crystal, space group, case, method, result
Ca3Pm3Tl2ON, P4mm, -, r²SCAN+rVV10, volume 23.5 Å³/atom
Os7Ir3B10, P-6m2, without spin polarization, r²SCAN, bulk modulus 360 GPa
Ti2V10Ga3Sb, Pmmm, -, r²SCAN, density 6.57 g/cm³; energy above competing phases 62 meV/atom; cohesive energy 4.45 eV/atom; states at Fermi level 0.72 per eV per atom
Li2BeF4 (FLiBe), Fd-3m, -, AFQMC on cohesion (with the RPA's size correction), cohesive energy by AFQMC 4.82 eV per atom; share of the cohesive energy that comes from correlation 23 %
LiHoCdP2, P-3m1, -, r²SCAN, density 5.72 g/cm³; energy above competing phases 50 meV/atom
PtInSi2, P1, -, r²SCAN, density 7.70 g/cm³; energy above competing phases 81 meV/atom; cohesive energy 4.67 eV/atom; states at Fermi level 0.23 per eV per atom
K5Hg3Sn2Bi (110) surface, Cmc2_1, -, r²SCAN+rVV10, surface energy 0.30 J/m2
LaY2H6, P4/mmm, -, r²SCAN, net magnetic moment 0.00 μB/atom